Computed values

YSc2GeC (P4/mmm) by r2SCAN meta-GGA -> worst-axis resistivity scaling figure of merit ρ_0 × λ 20.4 ×10⁻¹⁶ Ω m²
SrCa4InAl5 (P-6m2) by r2SCAN meta-GGA -> worst-axis resistivity scaling figure of merit ρ_0 × λ 28.1 ×10⁻¹⁶ Ω m²
Ti5Nb3 (Pmm2) by r2SCAN meta-GGA -> worst-axis resistivity scaling figure of merit ρ_0 × λ 27.2 ×10⁻¹⁶ Ω m²
SrScZn2Ga2 (P-3m1) by r2SCAN meta-GGA -> worst-axis resistivity scaling figure of merit ρ_0 × λ 28.8 ×10⁻¹⁶ Ω m²
Hf2NbNi (P4/mmm) by r2SCAN meta-GGA -> worst-axis resistivity scaling figure of merit ρ_0 × λ 19.1 ×10⁻¹⁶ Ω m²
Y4MgAgZn2 (R-3m) by r2SCAN meta-GGA -> worst-axis resistivity scaling figure of merit ρ_0 × λ 22.5 ×10⁻¹⁶ Ω m²
RhIrB (Fdd2) by r2SCAN meta-GGA -> worst-axis resistivity scaling figure of merit ρ_0 × λ 15.8 ×10⁻¹⁶ Ω m², current spin polarization 22 %
La2Cu3InGe4 (P-4m2) by r2SCAN meta-GGA -> worst-axis resistivity scaling figure of merit ρ_0 × λ 124 ×10⁻¹⁶ Ω m²
La2MgCu3Zn4 (P-4m2) by r2SCAN meta-GGA -> worst-axis resistivity scaling figure of merit ρ_0 × λ 15.1 ×10⁻¹⁶ Ω m²
Cr2MnFeN (P4/mmm) by r2SCAN meta-GGA -> worst-axis resistivity scaling figure of merit ρ_0 × λ 13.1 ×10⁻¹⁶ Ω m², current spin polarization 41 %
SrMgSn (P6_3mc) by r2SCAN meta-GGA -> worst-axis resistivity scaling figure of merit ρ_0 × λ 295 ×10⁻¹⁶ Ω m²
Ba4AgZn (P4/mmm) by r²SCAN+rVV10 -> worst-axis resistivity scaling figure of merit ρ_0 × λ 47.8 ×10⁻¹⁶ Ω m², current spin polarization 2 %
Ca3Zn9In2 (Immm) by r2SCAN meta-GGA -> worst-axis resistivity scaling figure of merit ρ_0 × λ 18.2 ×10⁻¹⁶ Ω m²
La3Ir2Zn3 (Cmcm) by r2SCAN meta-GGA -> worst-axis resistivity scaling figure of merit ρ_0 × λ 33.1 ×10⁻¹⁶ Ω m²
V2Pd8Zn (C2/m) by r2SCAN meta-GGA -> worst-axis resistivity scaling figure of merit ρ_0 × λ 25.1 ×10⁻¹⁶ Ω m²
Sc5Mg2Ni2Au (P4/mbm) by r2SCAN meta-GGA -> worst-axis resistivity scaling figure of merit ρ_0 × λ 28.7 ×10⁻¹⁶ Ω m²